Computed values

Within GFN1-xTB (tight binding), InGaAl6As8 (Imm2) is found to have an alloy formation enthalpy from the Amm2 parent compounds GaAl3As4 and InAl3As4 of -11.42 meV per atom.